DFT results

crystal; space group; method; enthalpy of formation [eV atom⁻¹]
Mo3LiO8; C2/m; r²SCAN; -2.09
Ta32SnSr7O88; P312; r²SCAN; -3.18